Computed values

HSE06 on r2SCAN geometries gives an O atom (bonded to 1 In, 1 Ga and 2 Zn; 2.78 Å from the defect) at an O vacancy holding one H (charge -1; as H on metal; the missing O was bonded to 2 In and 2 Zn; nearest metals Zn at 1.6 Å, Zn at 2.2 Å, In at 2.3 Å, In at 2.6 Å and Zn at 3.1 Å) in InGaZnO<sub>4</sub> in the amorphous state (remark: such values missed their lab check; a learned potential made the glass; it may ionize in a larger cell; metals trap two of the electrons, and in HSE06 such forms are almost never as stable as charge +1; includes a lasting rearrangement of the glass; the sign means little, as η is near 1) a quadrupole coupling C_Q of ¹⁷O of -3.04 MHz.